Calculated properties

transition-state theory on rev-vdW-DF2//r2SCAN+rVV10 predicts that the ligand transfer F* + SiHCl(CH3)2 → H* + SiFCl(CH3)2, which hands H to a top Al atom (originally bonded to 3 O and 3 F) on fluorinated α-Al2O3(0001) with 15.3×10¹⁴ F/cm² (1.37 nm² supercell) (remark: r2SCAN+rVV10 missed its lab check on barriers) has a log10 of the rate constant of crossing the barrier in s⁻¹ (from the adsorbed state, 150 °C) of -22.7, a log10 of the rate constant of crossing the barrier in s⁻¹ (from the adsorbed state, 250 °C) of -15.9 and a log10 of the rate constant of crossing the barrier in s⁻¹ (from the adsorbed state, 350 °C) of -11.4.

LAK on r2SCAN geometries gives a Ga atom (bonded to 4 O; 3.94 Å from the defect) at interstitial H (charge -1; as a hydroxyl; nearest metals In at 2.6 Å, In at 2.7 Å, Ga at 2.8 Å, In at 2.8 Å and In at 3.0 Å) in a-InGaZnO4 obtained at a quenching rate of 270 K ps⁻¹ (remark: such values missed their lab check; a learned potential made the glass; metals trap two of the electrons, and in HSE06 such forms are almost never as stable as charge +1; includes a lasting rearrangement of the glass) a quadrupole coupling C_Q of ⁷¹Ga of 11.7 MHz.

r2SCAN meta-GGA predicts that W on Si's site in a stack of amorphous SiO2 between W(110) electrodes with 1.8 more O per nm² (2.2 Å from the electrode's outer plane at interface 1, at a site bonded to 4 O, 8.8×10¹³ per cm²) (remark: one site in one model; the defect moves or rebonds away from this site; includes another atom's leaving its site) has a length of the W atom's shortest bond, to O of 1.85 Å.

r2SCAN ΔSCF on r2SCAN+rVV10 geometries predicts that a C atom (in C8H8O2Ru; bonded to 2 H and 2 C; one of 2 alike) of reacted tricarbonyl(1,3-cyclohexadiene)ruthenium (split into C8H8O2Ru (on W) and CO (on W)) on pristine W(110) (adsorbed at a surface density of 0.88 × 10¹⁴ per cm²) (remark: its lab check passed, but had no case like this; other products may be lower; a charge-transfer final state, so the main line may lie higher) has a core-level C 1s binding energy (from the Fermi level, calibrated to one measured line) of 284.50 eV.

r2SCAN meta-GGA gives the layered hexagonal polymorph of Al0.67Sc0.33N (kept unbuckled) containing 2.08% titanium in its cation sublattice and 2.08% carbon in its anion sublattice (cell and ions relaxed to zero stress, single Al31Sc16TiCN47 SQS cell) (remark: not checked against measurements) a lattice constant a of 3.439 Å and a lattice constant c of 4.295 Å.

HSE06 on r2SCAN geometries predicts that an O atom (bonded to 1 In, 1 Ga and 1 Zn; 2.87 Å from the defect) at an O vacancy (charge 0; the missing O was bonded to 3 Ga; nearest metals Ga at 1.6 Å, Ga at 1.6 Å, Ga at 2.4 Å, Ga at 3.2 Å and Zn at 3.4 Å) in amorphous multicomponent oxide with In, Ga and Zn cations in a mole ratio of 1:2:1 (remark: such values missed their lab check; a learned potential made the glass) has a quadrupole coupling C_Q of ¹⁷O of 4.89 MHz.

ωB97M-V/SMD//B3LYP-D4 with no outer waters predicts that the formation of the neutral aqueous complex [VOCl2(H2O)3] from [VOCl(H2O)4]⁺ and Cl⁻ with release of H2O (remark: this method missed its lab check; the method's mean absolute error on like measurements is 8.1 log units) has a log10 of the binding constant at 25 °C of 7.7 and a standard Gibbs energy of reaction at 25 °C of -44.0 kJ/mol.

HSE06-D3//r2SCAN+rVV10 gives Hf(NMe2)4 adsorbed on bare rutile TiO2(110) (coverage 0.87 per nm², reacted: split into HfC6H18N3 (on O and Ti) and C2H6N (on Ti), 1 Hf-N bond opened) (remark: not checked against measurements; depends on the slab's thickness; other products may be lower) a reactive adsorption energy from the gas (negative if exothermic) of -4.53 eV.

BEEF-vdW on rev-vdW-DF2 geometries gives an ordered monolayer of the silanetriol C6H7F9O3Si (O-H* + R-Si(OH)3 → O-Si(OH)2R* + H2O, R = 1H,1H,2H,2H-perfluorohexyl) on (101) surface of α-cristobalite SiO2 with a single-silanol density of 4.9 nm⁻² (areal density 2.45 nm⁻², 1-molecule supercell) (remark: not checked against measurements; the silanes aren't cross-linked) a reaction energy per molecule (from the uncoated surface and the gas, negative if favourable) of -1.09 eV.

r2SCAN meta-GGA gives a Zn atom (bonded to 4 O at 1.91 to 2.05 Å) in amorphous In-Ga-Zn oxide (In:Ga:Zn = 2:2:1) (defect-free, quenched sample 4) (remark: such values missed their lab check; a learned potential made the glass) a quadrupole coupling C_Q of ⁶⁷Zn of -17.6 MHz and a field-gradient asymmetry η of 0.63.

rev-vdW-DF2 gives an adlayer of Cp on Si-terminated IrSi(011) (axes b < a < c) (1.57 nm² cell) (remark: not checked against measurements) a mean formation energy per adsorbate (5.1 per nm², against CH4(g) and H2(g)) of 5.46 eV.

HISS predicts that the N dopant at the O site of amorphous In-Zn-O with cation ratio In:Zn = 1:5 (at an O site with original Zn–O bond lengths of 1.94, 1.96, 1.96 and 2.03 Å) (remark: a learned potential made the glass; not checked against measurements, and a related check on crystals missed; a single hole may be bound too weakly; one site in one model) has a transition level below conduction band (+1/0) of 1.21 eV, a transition level below conduction band (0/-1) of 1.28 eV, a transition level above valence band (+1/0) of 1.87 eV and a transition level above valence band (0/-1) of 1.80 eV.

LC-ωPBE-D3(BJ)/SMD//B3LYP-D4 predicts that acid attack by aqueous H3O⁺ on the silicon nitride model cluster Si(NH2)F2-NH2 with hydrolysis of its Si–N bond (1 M etchant, 3 more waters treated explicitly, associative channel) (remark: this method missed its lab check; the change with temperature is unreliable; another path, with a much lower barrier, may be taken instead; ωB97M-V's Si-N barriers are far below those from measured etch rates) has a log10 of the Eyring rate per bond in s⁻¹ (80 °C, 1 mol/L of etchant) of 3.3 and a log10 of the Eyring rate per bond in s⁻¹ (160 °C, 1 mol/L of etchant) of 5.3.

r2SCAN meta-GGA gives the Mg_Al defect in wurtzite AlN in P6_3mc, hexagonal a Bader charge of the Mg atom (defect charge -1) of 1.69 e.

RPBE on rescaled rev-vdW-DF2 geometries gives Al/Co-terminated CoAl(110) with one Al atom 2.1 Å below the surface replaced by W (remark: the same calculation in rev-vdW-DF2 missed its lab check on pure metals) a substitution energy (W taken from solid W, Al returned to solid Al) of 0.94 eV and a segregation energy (from the like site 4.1 Å deep, negative if this site is favored) of -0.54 eV.

r2SCAN+rVV10 gives polar orthorhombic (Pca21) Hf0.5Zr0.5O2 with Mn on 6.25% of the cation sites and compensating vacancies on 3.12% of the O sites (0 GPa, one Hf15Zr15Mn2O62 quasirandom supercell, spatially uniform +P to −P switching, tetragonal pathway) a mean travel of the anions relative to the cations of 0.507 Å and an effective charge of an anion over its travel of -1.96 e.

r2SCAN-D4//ωB97X-D3(BJ) predicts that gaseous ZnPh2 (name: diphenylzinc) (remark: not checked against measurements; an electronic state is unsure) has a vertical ionization energy of 8.30 eV.

r2SCAN on HSE06 geometries gives the Ga_Si-Fe_i complex in diamond cubic Si in Fd-3m, cubic (charge +1, spin 2, about Cs symmetry, nucleus: Si with 3 Si at 2.35 to 2.37 Å, 1 Ga at 2.44 Å and 1 Fe at 2.81 Å, 2.81 Å from the atom with the most spin) (remark: the isotropic part lacks core polarization) an isotropic ²⁹Si hyperfine coupling a of -9.76 MHz and an axial ²⁹Si hyperfine coupling b (A∥ = a + 2b) of -0.84 MHz.

PBE0-D3(BJ)//ωB97X-D3(BJ) predicts that the appearance of O⁺ from gaseous MoO3 under electron impact (co-products: MoO2 + 2 e⁻) (remark: not checked against measurements) has a thermochemical threshold energy at 0 K of 19.54 eV.

HSE06 on r2SCAN+rVV10 geometries predicts that a t-Hf0.5Zr0.5O2 (001) slab in vacuum (P42/nmc, 4 cation layers) (indices based on a 3.6 × 3.6 × 5.2 Å unit cell, layered Hf/Zr ordering, bare surfaces) (remark: not checked against measurements; it may have no barrier to the lower form; only metastable; the k-mesh can miss a band edge) has an ionisation energy (mean of both faces) of 8.34 eV, an electron affinity (mean of both faces) of 3.12 eV and a computed band gap (counting any surface states) of 5.23 eV.

r2SCAN+rVV10//rev-vdW-DF2 gives the decomposition of adsorbed MoI2 to adsorbed MoI and adsorbed I on the silicon-terminated (10-11) face of hexagonal MoSi2 (remark: this method puts whole depositions too far uphill; the surface itself rearranges) a reaction energy (each species adsorbed separately) of -0.31 eV.

r2SCAN+rVV10//rev-vdW-DF2 predicts that an adlayer of chd on Ru(0001) (1.02 nm² cell, chd: 1,3-cyclohexadiene) (remark: not checked against measurements; at best metastable in rev-vdW-DF2) has a mean adsorption energy per adsorbate (negative if bound) (1.0 per nm²) of -2.89 eV.

CCSD(T)//ωB97X-D3(BJ) gives gaseous La(NH2)3 (name: triamidolanthanum) (remark: not checked against measurements) a vertical ionization energy of 8.34 eV, an adiabatic ionization energy of 7.67 eV, an adiabatic electron affinity of 0.32 eV and an anion vertical detachment energy of 0.48 eV.

r2SCAN+rVV10 gives the etch step HF(g) → F (on 1 Zr) + H (on 1 O) (HF splitting its H-F bond, starting over Zr and O) on monoclinic ZrO2 (001) surface without adsorbates (cell area 1.07 nm²) (remark: the surface is metastable, as it has a lower form) a highest occupied level of the slab (before the step, relative to vacuum) of -7.34 eV, a lowest unoccupied level of the slab (before the step, relative to vacuum) of -3.37 eV and a change in the cell's outward dipole (with the products adsorbed, from the surface before the step) of -0.16 e Å.